DFT results

At the r²SCAN on HSE06 geometries level, C on O's site next to F on O's site in HfO2 (Pca21) (charge +2, spin 1/2, on the O site with 3 Hf at a mean 2.10 Å and the O site with 3 Hf at a mean 2.10 Å, about C1 symmetry, nucleus: Hf with 6 O at 2.04 to 2.26 Å and 1 C at 2.47 Å, 2.47 Å from the atom with the most spin) (remark: the electron may be partly the host's own) shows a site spin magnetisation (Voronoi-cell integration) of 0.067 electrons.
According to r2SCAN, vacancy-type Frank partial with interstitial K at its core, in Si (silicon) (Fd$\bar{3}$m, #227) (Burgers vector 1/3⟨111⟩, line along ⟨110⟩, fault plane (111), core structure: 5/7 ring, with every atom fourfold, one defect per 15.4 Å of line) (remark: not checked against measurements) has a (+1/-1) transition level above the bulk valence band maximum for the defect in bulk material of 0.56 eV.